Computed values

Calculations on the etch step HBr(g) → Br (on 1 Y) + H (on 1 O) (HBr splitting its H-Br bond, starting over Y and O) on hydroxylated bixbyite Y2O3(111), with 3.1 bridging OH per nm² (surface unit cell of 1.94 nm²) with rev-vdW-DF2//r2SCAN+rVV10 (remark: not checked against measurements) yield a reaction energy (from the separated reactants to the product) of -2.15 eV.
Calculations on the band of the bend of OH bonded to Si (mixed with the C-C stretch of CH3 bonded to C; rock of CH3 bonded to C; 2 modes per cell) at the reacting site after the step O-SiMe3* + AlMe2(OiPr) → O-AlMe(OiPr)* + SiMe4 (earlier: SiMe3(NMe2) binds at O-H and loses NMe2 as HNMe2) on alpha-cristobalite SiO2 (101) surface carrying 4.9 × 10¹⁴ single silanols/cm² (1.6 nm² supercell) with DFT-PBEsol (remark: not checked against measurements; the product may have lower forms; rough, from few k-points) yield an infrared intensity (per cell, summed over both in-plane directions) of 35 km/mol.
With DFT-r2SCAN, we obtain for an O atom (bonded to 2 In and 1 Zn; 1.97 Å from the defect) at interstitial H (charge +1; as a hydroxyl; nearest metals Ga at 2.4 Å, In at 2.6 Å, In at 2.7 Å, Zn at 2.8 Å and In at 3.0 Å) in amorphous InGaZnO_x (In/Ga/Zn molar ratio 3/1/1) (remark: such values missed their lab check; a learned potential made the glass; the sign means little, as η is near 1) a quadrupole coupling C_Q of ¹⁷O of 4.18 MHz and a field-gradient asymmetry η of 0.96.
Calculations on V_O near the a-HfO2/a-Al2O3 interface (d = 0.9 Å from interface 1 into a-HfO2, first shell 1 Al / 2 Hf) with DFT-HSE06 (remark: one site in one model; a metastable level; a nearby site is lower; a lower state of another sort isn't counted; this method missed its lab check) yield a transition level above valence band of amorphous HfO2 (+1/0) of 3.15 eV, a transition level below conduction band of amorphous HfO2 (+1/0) of 2.40 eV, a transition level above valence band of amorphous Al2O3 (+1/0) of 3.31 eV and a transition level below conduction band of amorphous Al2O3 (+1/0) of 2.13 eV.